Computed values

* HNMe2 adsorbed on hydroxylated α-Al2O3(0001), with 15.3 bridging OH per nm², coverage 0.73 per nm², intact: RPA@PBEsol//r2SCAN+rVV10 (remark: not checked against measurements) adsorption energy (negative if bound) -0.46 eV